First-principles data

Formula  Symmetry  Case  Theory  Remark  Result
baddeleyite-type HfO2  -  Sn–Li complex (Sn_Hf–Li_i), charge 0, spin 1/2, about C1 symmetry, nucleus: O with 3 Hf at 2.15 to 2.23 Å and 1 Sn at 2.17 Å, 2.17 Å from the atom with the most spin  DD-PBE0 on HSE06 geometries  this charge is never the stable one  isotropic ¹⁷O hyperfine coupling a -58.2 MHz; axial ¹⁷O hyperfine coupling b (A∥ = a + 2b) -10.5 MHz; quadrupole coupling eQVzz/h of ¹⁷O -1.31 MHz; net spin on the atom (in its Voronoi cell) 0.073 electrons
HfZrO4  Pc, #7  Ga–vacancy complex (Ga_Hf–V_O), polar orthorhombic phase, Hf and Zr in alternate (001) planes, charge 0, spin 1/2, on the O site with 2 Hf and 1 Zr at a mean 2.11 Å, about C1 symmetry, nucleus: O with 1 Ga at 2.06 Å, 2 Zr at 2.14 to 2.28 Å and 1 Hf at 2.21 Å, 2.06 Å from the atom with the most spin  PBEsol on HSE06 geometries  this charge is never the stable one  isotropic ¹⁷O hyperfine coupling a -42.2 MHz; axial ¹⁷O hyperfine coupling b (A∥ = a + 2b) -6.31 MHz; quadrupole coupling eQVzz/h of ¹⁷O -1.84 MHz; net spin on the atom (in its Voronoi cell) 0.049 electrons
hexagonal La2O3  P-3m1  Hf on La's site next to Hf on La's site, charge +1, spin 1/2, about C1 symmetry, nucleus: O with 1 Hf at 2.02 Å and 3 La at 2.46 to 2.72 Å, part of the defect, 2.02 Å from the atom with the most spin  PBEsol on HSE06 geometries  this charge is never the stable one  isotropic ¹⁷O hyperfine coupling a -8.54 MHz; axial ¹⁷O hyperfine coupling b (A∥ = a + 2b) -1.00 MHz; quadrupole coupling eQVzz/h of ¹⁷O 0.89 MHz; net spin on the atom (in its Voronoi cell) 0.010 electrons
cassiterite (tin dioxide)  -  substitutional Re impurity at the Sn site, charge +2, spin 1/2, about D2h symmetry, nucleus: O with 3 Sn at 2.04 to 2.07 Å, 5.67 Å from the atom with the most spin, mean of 4 alike  DD-PBE0 on HSE06 geometries  -  isotropic ¹⁷O hyperfine coupling a -0.69 MHz; axial ¹⁷O hyperfine coupling b (A∥ = a + 2b) -0.19 MHz; quadrupole coupling eQVzz/h of ¹⁷O 6.64 MHz; net spin on the atom (in its Voronoi cell) 0.001 electrons
monoclinic ZrO2  P21/c  Ca on Zr's site next to a vacancy of O, charge +1, spin 1/2, on the O site with 3 Zr at a mean 2.09 Å, about C1 symmetry, nucleus: O with 3 Zr at 2.03 to 2.17 Å, 2.96 Å from the atom with the most spin  PBEsol on HSE06 geometries  this charge is never the stable one  isotropic ¹⁷O hyperfine coupling a -1.79 MHz; axial ¹⁷O hyperfine coupling b (A∥ = a + 2b) -5.95 MHz; quadrupole coupling eQVzz/h of ¹⁷O -0.90 MHz; net spin on the atom (in its Voronoi cell) 0.037 electrons
α-Al2O3  R-3c, #167  La–Cu complex (La_Al–Cu_i), charge +3, spin 1, about C1 symmetry, nucleus: O with 4 Al at 1.90 to 2.13 Å and 1 Cu at 1.92 Å, 1.92 Å from the atom with the most spin  r²SCAN on HSE06 geometries  in a test radical the isotropic part was over 25% off the all-electron value  isotropic ¹⁷O hyperfine coupling a -22.8 MHz; axial ¹⁷O hyperfine coupling b (A∥ = a + 2b) -15.2 MHz
HfSiO4  I4_1/amd, #141  F–vacancy complex (F_O–V_O), charge 0, spin 1/2, about Cs symmetry, nucleus: O with 1 Si at 1.63 Å and 2 Hf at 2.12 to 2.25 Å, 3.03 Å from the atom with the most spin, mean of 2 alike  HSE  this charge is never the stable one  isotropic ¹⁷O hyperfine coupling a -28.6 MHz; axial ¹⁷O hyperfine coupling b (A∥ = a + 2b) -6.24 MHz; net spin on the atom (in its Voronoi cell) 0.054 electrons; net s spin on the atom (in its PAW sphere) 0.003 electrons; net p spin on the atom (in its PAW sphere) 0.028 electrons
alpha-quartz SiO2  P3_221, #154  Hf–Cu complex (Hf_Si–Cu_i), charge 0, spin 1/2, about C1 symmetry, nucleus: O with 2 Si at 1.63 to 1.64 Å and 1 Cu at 2.17 Å, 2.17 Å from the atom with the most spin  HSE  this charge is never the stable one  isotropic ¹⁷O hyperfine coupling a -25.4 MHz; axial ¹⁷O hyperfine coupling b (A∥ = a + 2b) -2.09 MHz; quadrupole coupling eQVzz/h of ¹⁷O -5.15 MHz; field-gradient asymmetry η 0.59; net spin on the atom (in its Voronoi cell) 0.019 electrons; net s spin on the atom (in its PAW sphere) 0.003 electrons
MgO  Fm-3m  Zn on Mg's site, charge +1, spin 1/2, about D2h symmetry, nucleus: O with 1 Zn at 2.02 Å and 5 Mg at 2.13 to 2.23 Å, with the most spin, mean of 2 alike  r²SCAN on HSE06 geometries  in a test radical the isotropic part was over 25% off the all-electron value  isotropic ¹⁷O hyperfine coupling a -34.6 MHz; axial ¹⁷O hyperfine coupling b (A∥ = a + 2b) -32.4 MHz
tetragonal GeO2  -  substitutional Tc impurity at the Ge site (Tc_Ge), charge +2, spin 1/2, about D2h symmetry, nucleus: O with 1 Tc at 1.88 Å and 2 Ge at 1.96 Å, 1.88 Å from the atom with the most spin, mean of 2 alike  HSE  -  isotropic ¹⁷O hyperfine coupling a 1.78 MHz; axial ¹⁷O hyperfine coupling b (A∥ = a + 2b) 1.80 MHz; quadrupole coupling eQVzz/h of ¹⁷O 3.87 MHz; field-gradient asymmetry η 0.19; net spin on the atom (in its Voronoi cell) -0.011 electrons; net p spin on the atom (in its PAW sphere) -0.016 electrons
zircon-type ZrSiO4  -  Al–H complex (Al_Si–H_i), charge +1, spin 1/2, about C1 symmetry, nucleus: O with 1 Si at 1.63 Å and 2 Zr at 2.13 to 2.34 Å, 2.68 Å from the atom with the most spin  DD-PBE0 on HSE06 geometries  -  isotropic ¹⁷O hyperfine coupling a -9.99 MHz; axial ¹⁷O hyperfine coupling b (A∥ = a + 2b) -10.2 MHz; quadrupole coupling eQVzz/h of ¹⁷O 3.08 MHz; net spin on the atom (in its Voronoi cell) 0.056 electrons
h-BN  P6_3/mmc, #194  O–O complex (O_N–O_N), at the measured lattice, charge -1, spin 1/2, about C1 symmetry, nucleus: O with 2 B at 1.37 Å, part of the defect, 2.56 Å from the atom with the most spin  r²SCAN on HSE06 geometries  in a test radical the isotropic part was over 25% off the all-electron value  isotropic ¹⁷O hyperfine coupling a -4.82 MHz; axial ¹⁷O hyperfine coupling b (A∥ = a + 2b) -0.77 MHz
wurtzite ZnO  P63mc  Os on Zn's site, charge +3, spin 1/2, about Cs symmetry, nucleus: O with 1 Os at 1.79 Å and 2 Zn at 2.16 Å, 1.79 Å from the atom with the most spin  r²SCAN on HSE06 geometries  in a test radical the isotropic part was over 25% off the all-electron value  isotropic ¹⁷O hyperfine coupling a -19.2 MHz; axial ¹⁷O hyperfine coupling b (A∥ = a + 2b) -23.1 MHz
cubic Y2O3  -  Ge–N complex (Ge_Y–N_O), charge -1, spin 1/2, on the Y site with 6 O at a mean 2.28 Å, about C1 symmetry, nucleus: O with 3 Y at 2.19 to 2.20 Å, 2.9 Å from the atom with the most spin  PBEsol on HSE06 geometries  this charge is never the stable one  isotropic ¹⁷O hyperfine coupling a -20.6 MHz; axial ¹⁷O hyperfine coupling b (A∥ = a + 2b) -4.81 MHz; quadrupole coupling eQVzz/h of ¹⁷O -0.50 MHz; net spin on the atom (in its Voronoi cell) 0.043 electrons
β-Ga2O3  C2/m  Ca on Ga's site next to In on Ga's site, charge +1, spin 1, on the Ga site with 6 O at a mean 2.00 Å and the Ga site with 6 O at a mean 2.00 Å, about C1 symmetry, nucleus: O with 2 Ga at 1.91 to 2.08 Å and 1 Ca at 2.32 Å, with the most spin  HSE  -  isotropic ¹⁷O hyperfine coupling a -27.5 MHz; axial ¹⁷O hyperfine coupling b (A∥ = a + 2b) -63.4 MHz; quadrupole coupling eQVzz/h of ¹⁷O -14.3 MHz; field-gradient asymmetry η 0.53; net spin on the atom (in its Voronoi cell) 0.860 electrons; net s spin on the atom (in its PAW sphere) 0.013 electrons
bixbyite In2O3  Ia-3, #206  substitutional Ir impurity at the In site (Ir_In), charge +2, spin 1, on the In site with 6 O at a mean 2.18 Å, about Ci symmetry, nucleus: O with 4 In at 2.10 to 2.28 Å, 4.01 Å from the atom with the most spin, mean of 2 alike  r²SCAN on HSE06 geometries  in a test radical the isotropic part was over 25% off the all-electron value  isotropic ¹⁷O hyperfine coupling a -5.03 MHz; axial ¹⁷O hyperfine coupling b (A∥ = a + 2b) -1.48 MHz
InGaZnO4  P2/m, #10  substitutional Mn impurity at the Ga site (Mn_Ga), Ga and Zn ordered in rows, charge -1, spin 5/2, about Cs symmetry, nucleus: O with 1 Ga at 1.84 Å, 2 Zn at 1.94 to 2.19 Å and 1 Mn at 2.07 Å, 2.07 Å from the atom with the most spin, mean of 2 alike  HSE  -  isotropic ¹⁷O hyperfine coupling a -7.63 MHz; axial ¹⁷O hyperfine coupling b (A∥ = a + 2b) -0.81 MHz; quadrupole coupling eQVzz/h of ¹⁷O -3.52 MHz; field-gradient asymmetry η 0.82; net spin on the atom (in its Voronoi cell) 0.065 electrons; net s spin on the atom (in its PAW sphere) 0.004 electrons